Computed values

With DFT-PBE, we obtain for LaMnSi2 (#63) a maximum first-shell bond length around manganese of 2.415 Å.